Simulation summary

BaAg8As4 (space group I4/m) by r2SCAN meta-GGA => bare Drude plasma energy 2.63 eV, minimum Drude plasma frequency over polarization directions 1.68 eV, lowest plasmon energy ħω_pl 10.80 eV, solar absorptance αs (opaque) 56 %, visible light transmission (VLT) through a 10 nm film 32 %, spectral width of the indefinite-permittivity range 0.00 eV
As4GeS3Y8 (space group #166) by r2SCAN meta-GGA => bare Drude plasma energy 3.68 eV, lowest plasmon energy ħω_pl 16.59 eV, solar absorptance αs (opaque) 64 %, visible light transmission (VLT) through a 10 nm film 55 %, spectral width of the indefinite-permittivity range 0.00 eV, average interband contribution to Im(ε) in the 800–2500 nm range 4.1
Mg-Ag-Al compound Mg3Ag2Al4 (space group #12) by r2SCAN meta-GGA => bare Drude plasma energy 5.08 eV, minimum Drude plasma frequency over polarization directions 4.44 eV, lowest plasmon energy ħω_pl 12.23 eV, plasmonic figure of merit −ε′/ε″ at 633 nm 0.87, solar absorptance αs (opaque) 23 %, visible light transmission (VLT) through a 10 nm film 16 %
Mg-Ga-Al compound MgGa8Al2 (space group #2) by r2SCAN meta-GGA => bare Drude plasma energy 8.52 eV, minimum Drude plasma frequency over polarization directions 7.96 eV, lowest plasmon energy ħω_pl 14.00 eV, plasmonic figure of merit −ε′/ε″ at 633 nm 2.1, solar absorptance αs (opaque) 9 %, visible light transmission (VLT) through a 10 nm film 8 %
calcium gallium germanide Ca3GaGe3 (space group #44) by r2SCAN meta-GGA => bare Drude plasma energy 3.12 eV, minimum Drude plasma frequency over polarization directions 1.79 eV, lowest plasmon energy ħω_pl 13.32 eV, solar absorptance αs (opaque) 57 %, visible light transmission (VLT) through a 10 nm film 36 %, spectral width of the indefinite-permittivity range 0.40 eV
nickel niobium sulfide NiNb3S6 (space group #182) by r2SCAN meta-GGA => bare Drude plasma energy 1.77 eV, lowest plasmon energy ħω_pl 21.83 eV, solar absorptance αs (opaque) 65 %, visible light transmission (VLT) through a 10 nm film 42 %, average interband contribution to Im(ε) in the 800–2500 nm range 10
ScNi4Bi (space group F-43m) by r2SCAN meta-GGA => bare Drude plasma energy 2.30 eV, lowest plasmon energy ħω_pl 14.31 eV, plasmonic figure of merit −ε′/ε″ at 633 nm 0.11, solar absorptance αs (opaque) 37 %, visible light transmission (VLT) through a 10 nm film 14 %, average interband contribution to Im(ε) in the 800–2500 nm range 47
calcium nickel carbide Ca3Ni7C2 (space group #166) by r2SCAN meta-GGA => bare Drude plasma energy 2.04 eV, lowest plasmon energy ħω_pl 9.46 eV, plasmonic figure of merit −ε′/ε″ at 633 nm 0.10, solar absorptance αs (opaque) 46 %, visible light transmission (VLT) through a 10 nm film 32 %, spectral width of the indefinite-permittivity range 0.00 eV
titanium niobium phosphide TiNb2P (space group #63) by r2SCAN meta-GGA => bare Drude plasma energy 3.60 eV, minimum Drude plasma frequency over polarization directions 3.52 eV, lowest plasmon energy ħω_pl 20.29 eV, solar absorptance αs (opaque) 43 %, visible light transmission (VLT) through a 10 nm film 18 %, spectral width of the indefinite-permittivity range 0.00 eV
Ti-Rh-Zn compound TiRh3Zn2 (space group #65) by r2SCAN meta-GGA => bare Drude plasma energy 3.59 eV, minimum Drude plasma frequency over polarization directions 3.27 eV, lowest plasmon energy ħω_pl 13.26 eV, solar absorptance αs (opaque) 45 %, visible light transmission (VLT) through a 10 nm film 21 %, spectral width of the indefinite-permittivity range 0.00 eV
Hf6NbSn2 (space group P-62m) by r2SCAN meta-GGA => bare Drude plasma energy 2.35 eV, minimum Drude plasma frequency over polarization directions 1.80 eV, lowest plasmon energy ħω_pl 16.95 eV, solar absorptance αs (opaque) 42 %, visible light transmission (VLT) through a 10 nm film 21 %, spectral width of the indefinite-permittivity range 0.00 eV
Nb6ZnSn (space group Cmmm) by r2SCAN meta-GGA => bare Drude plasma energy 3.79 eV, minimum Drude plasma frequency over polarization directions 3.26 eV, lowest plasmon energy ħω_pl 19.24 eV, plasmonic figure of merit −ε′/ε″ at 633 nm 0.01, solar absorptance αs (opaque) 38 %, visible light transmission (VLT) through a 10 nm film 16 %
Hf3Co2Rh (space group Cmmm) by r2SCAN meta-GGA => bare Drude plasma energy 4.34 eV, minimum Drude plasma frequency over polarization directions 3.56 eV, lowest plasmon energy ħω_pl 16.17 eV, solar absorptance αs (opaque) 48 %, visible light transmission (VLT) through a 10 nm film 29 %, spectral width of the indefinite-permittivity range 0.00 eV
YScNiCu (space group Amm2) by r2SCAN meta-GGA => bare Drude plasma energy 3.95 eV, minimum Drude plasma frequency over polarization directions 3.00 eV, lowest plasmon energy ħω_pl 13.11 eV, plasmonic figure of merit −ε′/ε″ at 633 nm 0.32, solar absorptance αs (opaque) 39 %, visible light transmission (VLT) through a 10 nm film 30 %
SrPtGa3 (space group I4mm) by r2SCAN meta-GGA => bare Drude plasma energy 5.69 eV, minimum Drude plasma frequency over polarization directions 5.07 eV, lowest plasmon energy ħω_pl 13.30 eV, plasmonic figure of merit −ε′/ε″ at 633 nm 0.90, solar absorptance αs (opaque) 32 %, visible light transmission (VLT) through a 10 nm film 29 %
Ca2MgAg3Zn4 (space group P-4m2) by r2SCAN meta-GGA => bare Drude plasma energy 5.90 eV, minimum Drude plasma frequency over polarization directions 5.14 eV, lowest plasmon energy ħω_pl 9.82 eV, plasmonic figure of merit −ε′/ε″ at 633 nm 2.4, solar absorptance αs (opaque) 18 %, visible light transmission (VLT) through a 10 nm film 41 %